triclinic Zr4Ti3N7 (P-1), neutral Va_Ti center (site 2 of 2), 28 atoms per supercell / hybrid DFT (HSE06) / density of states N(E) averaged over approximately E_F ± 0.4 eV: 0.243 states/eV per atom